{"compound": "CaPS2Br", "space_group": "C2/m", "method": "r2SCAN+D3(BJ)", "mean distance from the P site to its 5 nearest neighbours [Å]": 2.548}